{"compound": "inward diffusion of B at the Cu(100) surface", "system": "1.7 B atoms/nm², from its most stable site up to 2.15 Å deep to that 2.15 to 4.3 Å deep", "method": "BEEF-vdW on rescaled rev-vdW-DF2 geometries", "remark": "not checked against measurements; a host atom moved far off its site; metastable, as a structure with a displaced host atom lies lower; a whole plane shifted sideways, so it may depend on the slab's size", "Ea (overall, without ZPE) [eV]": 0.74}
{"compound": "CH3OH on the (111) surface of rhodium precovered with 11.9 oxygen atoms per nm²", "system": "surface cell area 1.01 nm²", "method": "RPBE//rev-vdW-DF2", "remark": "the same calculation in rev-vdW-DF2 missed its lab check on clean surfaces", "binding energy to the surface (negative if bound) [eV]": -0.11, "change in adsorption energy relative to the clean surface (positive = weaker binding) [eV]": -0.08}
{"compound": "a 2-atom Re cluster on hydroxylated monoclinic HfO2(-111), with 2.3 terminal OH and 2.3 bridging OH per nm²", "system": "lowest form found, including any reaction with the surface", "method": "PBEsol", "remark": "the same calculation in r2SCAN+rVV10 missed its lab check; it reacts with the surface, and a lower structure may well be missing", "formation energy per atom with respect to bulk metal [eV]": 4.23, "per-atom atomisation energy of the adsorbed cluster into gas-phase atoms, leaving the clean slab [eV]": 4.56}
{"compound": "Hf0.5Zr0.5O2 (orthorhombic, (100) orientation) on SiO2 (amorphous)", "system": "Hf atom (bonded to 6 O at 1.95 to 2.32 Å; 2.7 Å from the defect's centre; 1.3 Å into the orthorhombic Hf0.5Zr0.5O2 from the interface) at an O vacancy (charge +2; 3.0 Å into the orthorhombic Hf0.5Zr0.5O2 from the interface) in a stack", "method": "r2SCAN ΔSCF on HSE06 geometries", "remark": "atoms' shifts narrowly missed their lab check; one small model of the interface; the alloy is an ordered stand-in; the frozen core made Hf's shifts 21% too large in test molecules", "ΔEB(Hf 4f) relative to the same atom in the defect-free system [eV]": 0.28}
{"compound": "H_i near the o-Hf0.5Zr0.5O2(100)/a-Al2O3 interface", "system": "depth of 2.1 Å in amorphous Al2O3 from interface 2, 1 O neighbor(s) in charge state +1, 1 Al neighbor(s) in charge state -1", "method": "TASK", "remark": "one site in one model; the same calculation in HSE06 missed its lab check", "defect charge transition energy (+1/-1) above the valence band edge of orthorhombic Hf0.5Zr0.5O2 [eV]": 3.39}
{"compound": "hexagonal gallium mononitride", "system": "Fe_i diffusion, path: the lowest for long-range travel within one plane, charge +1", "method": "r²SCAN", "remark": "a rival form or path lies close; not checked against measurements", "migration volume ΔVm = ∂Em/∂P [Å³]": 2.0}
{"compound": "β-Si3N4(0001) surface with 6.0 NH2/nm² and 6.0 NH/nm²", "system": "reaction N-H* + HfI4 → N-HfI3* + HI (first ligand exchange), 1.50 nm² surface cell", "method": "HSE06-D3(BJ)//r2SCAN+rVV10", "remark": "r2SCAN+rVV10 missed its lab check on barriers; a lower path may exist; the path ends above the lowest product, and the step's own rise may be far lower", "Ea,overall incl. desorption (largest energy increase from any state to a later one) [eV]": 1.20}
{"compound": "elementary step HCOOH(ad) → COOH(ad) + H(ad) on acac-modified Ru(10-15) (ligand density 1.8 nm⁻²)", "system": "1.69 nm² cell, acac: acetylacetonate", "method": "harmonic transition-state theory on RPBE//rev-vdW-DF2", "remark": "the saddle is mainly another motion than the bond's breaking", "decadic logarithm of the forward rate coefficient in s⁻¹ at 200 °C": 12.7, "decadic logarithm of the forward rate coefficient in s⁻¹ at 300 °C": 12.8, "decadic logarithm of the forward rate coefficient in s⁻¹ at 400 °C": 12.9, "log10 of the backward rate constant in site⁻¹ s⁻¹ at 300 °C and unit coverages": 4.2}
{"compound": "GaN (wurtzite), Be content 4.17% and Zr content 4.17% of cation sites", "system": "fully relaxed, one Ga44Be2Zr2N48 SQS, uniform switching through the layered hexagonal (P6_3/mmc) structure", "method": "r²SCAN", "remark": "the same calculation in r2SCAN+rVV10 missed its lab check; real films switch at far lower fields", "intrinsic Ec from the steepest slope of the path (forward) [MV/cm]": 33.3, "homogeneous-switching coercive field from the path's steepest slope, backward [MV/cm]": 33.3}
{"compound": "bare α-Al2O3(0001)", "system": "reaction GaEt3 → GaEt2* + Et* (dissociative adsorption), 1.37 nm² supercell", "method": "rev-vdW-DF2//r2SCAN+rVV10", "remark": "not checked against measurements", "reactant adsorption energy (negative if bound) [eV]": -1.85, "reaction energy relative to the separated reactants [eV]": -2.15, "reaction energy from separated reactants to product at the most stable site found [eV]": -2.32}
{"compound": "3C-carborundum", "space_group": "F-43m", "system": "C–N complex (CSi–NC), 3C polytype, charge 0, spin 1/2, about C3v symmetry, nucleus: Si with 4 C at 1.87 to 1.91 Å, 2.66 Å from the atom with the most spin, mean of 3 alike", "method": "DD-PBE0 on HSE06 geometries", "remark": "the isotropic part lacks core polarization", "isotropic HFCC of ²⁹Si [MHz]": -40.3, "²⁹Si dipolar hyperfine coupling T (A∥ = a_iso + 2T) [MHz]": -2.69}
{"compound": "bare β-Ga2O3(010)", "system": "band of the umbrella of CH3 bonded to N (mixed with the antisymmetric deformation of CH3 bonded to Si; 2 modes per cell) at the reacting site after the step SiMe3(NMe2) → SiMe3* + NMe2*, 1.4 nm² cell", "method": "r2SCAN+rVV10", "remark": "the product may have lower forms", "share of the assigned vibration in the band [%]": 69}
{"compound": "cubic diamond (carbon)", "system": "Mg–O complex (MgC–OC), charge +2, spin 1, about C3v symmetry, nucleus: C with 4 C at 1.53 to 1.54 Å, 3.71 Å from the atom with the most spin, mean of 6 alike", "method": "HSE06", "smallest-magnitude principal component of the carbon-13 HFC tensor [MHz]": 1.52, "¹³C hyperfine principal value A2 (intermediate in magnitude) [MHz]": 1.64, "largest-magnitude principal value of the ¹³C hyperfine tensor [MHz]": 4.07, "core-polarization contribution to the ¹³C isotropic hyperfine coupling constant [MHz]": -0.68}
{"compound": "α-cristobalite SiO2(101) with 4.9 single silanols per nm²", "system": "band of the O-H stretch of hydrogen-bonded OH bonded to Si (the higher in wavenumber of 2 such; one mode per cell) at the reacting site before the step Ge-O-H* + Hf(NMe2)4 → Ge-O-Hf(NMe2)3* + HNMe2 (earlier: GeCl4 binds at O-H and loses Cl as HCl, then H2O replaces the grafted group's Cl with OH, releasing HCl (three times)), 1.6 nm² cell", "method": "r2SCAN+rVV10", "avg. bond length (stretching bonds) [Å]": 0.971, "interatomic force constant along the bond axis, from the Cartesian Hessian [eV/Å²]": 45.0, "HB length (H...O) [Å]": 1.96}
{"compound": "gaseous Zn(NEtMe)", "system": "name: (ethylmethylamido)zinc", "method": "G0W0@ωB97X-D3(BJ)//ωB97X-D3(BJ)", "remark": "not checked against measurements", "IE of occupied level 1, numbered from the top with degenerate levels merged [eV]": 7.6, "IE of occupied level 2, numbered from the top with degenerate levels merged [eV]": 7.8, "IE of occupied level 3, numbered from the top with degenerate levels merged [eV]": 7.8, "IE of occupied level 4, numbered from the top with degenerate levels merged [eV]": 11.0, "IE of occupied level 5, numbered from the top with degenerate levels merged [eV]": 11.5, "IE of occupied level 6, numbered from the top with degenerate levels merged [eV]": 12.4}
{"compound": "germanium-I", "system": "B–N complex (BGe–NGe), at the measured lattice, charge 0, C3v symmetry, local vibrational mode: the 3rd highest of 3", "method": "r²SCAN", "¹¹B→¹⁰B isotope shift of the harmonic frequency for the defect's B atom [cm-1]": 15.1}
{"compound": "gaseous BCl2(iPr-amd)⁺", "system": "doublet, cation of: dichloro(N,N'-diisopropylacetamidinato)borane", "method": "ωB97X-D3(BJ)", "zero-point energy EZP [eV]": 6.878}
{"compound": "AlN(10-10), with one OH on each top Al and one H on each top N", "system": "band of the antisymmetric Al-N stretch of NH bonded to three Al (one mode per cell) at the reacting site before the step O-H* + HfCl4 → O-HfCl3* + HCl, 0.9 nm² cell", "method": "rev-vdW-DF2", "remark": "less sure, as it couples to atoms that were held", "harmonic frequency ω [cm-1]": 651}
{"compound": "amorphous SiO2 with a monoclinic HfO2(001) overlayer", "system": "Si atom (bonded to 3 O at 1.60 to 1.66 Å and 1 Si at 2.38 Å; 1.4 Å from the defect's centre; 1.4 Å into the amorphous SiO2 from the interface) at an O vacancy (charge 0; 1.9 Å into the amorphous SiO2 from the interface) in a stack", "method": "HSE06", "remark": "one small model of the interface", "IAO atomic charge of silicon in the electronic ground state [e]": 1.35}
{"compound": "reaction Ti(NH3)Cp2* → Ti(NH2)Cp2* + H* on N/Ti-terminated TiN(100)", "method": "optB88-vdW//rev-vdW-DF2", "remark": "this method puts whole depositions too far uphill", "reaction energy at infinite separation of the adsorbed species [eV]": -0.80}
{"compound": "rupture of the silicon–oxygen bond of the low-k organosilicate model compound Si(CH3)(OH)2-OSiH3 by the F⁻ anion in an aqueous medium", "system": "microsolvated by 6 extra waters, 1 mol/L etchant, associative route", "method": "r2SCAN-D4/SMD//B3LYP-D4", "remark": "this method missed its lab check; the change with temperature is unreliable", "log₁₀(k_TST/s⁻¹) per bond (80 °C, [etchant] = 1 M)": 3.4}
{"compound": "Ru segregated at the Σ9 (114)[1-10] symmetric tilt grain boundary in bcc W", "system": "solute swapped for a W atom 1.3 Å from the plane of the boundary, one per 0.85 nm² of boundary area", "method": "r²SCAN", "remark": "this method missed its lab check", "segregation energy from substitutional solution in bulk tungsten (negative when the solute is bound) [eV]": -1.13}
{"compound": "interstitial O near the interface of amorphous HfO2 on amorphous Al2O3", "system": "5.5 Å into the amorphous Al2O3 from interface 1, bonded to 1 Al + 1 O at charge +1, bonded to 3 Al at charge -2", "method": "HSE06", "remark": "one site in one model; this method missed its lab check", "Fermi-contact term A_iso for O-17, atom of highest spin density, q = +1 [MHz]": -41.4}
{"compound": "rupture of the Al-N linkage in the Al(NH2)2(NH3)-NHAl(NH2)2(NH3) cluster (a model of AlN) by H2O2 with its O-O bond intact, in water", "system": "explicit solvation by 3 further H2O, 1 mol dm⁻³ etchant, mechanism in which the metal first coordinates the new ligand", "method": "ωB97M-V/SMD//B3LYP-D4", "remark": "this method missed its lab check; the metal has fewer neighbors than in many solids, so may react far more easily than its film; the metal may hold too few waters; ωB97M-V's barriers on metals are below measured ones; forms with a further bridge, which can be much lower, were left out", "contribution of the gas-phase electronic energy to Δ‡G at T = 25 °C [kJ mol⁻¹]": 47.9, "continuum solvation correction ΔΔG_solv to the free-energy barrier at 25 °C [kJ mol⁻¹]": 24.0, "zero-point component ΔE_ZPE of the Gibbs activation energy at 25 °C [kJ mol⁻¹]": -14.5, "thermal enthalpy contribution to the Gibbs free energy of activation at 25 °C [kJ mol⁻¹]": 2.3, "entropic component of the activation free energy (−TΔS, 25 °C) [kJ mol⁻¹]": -6.6}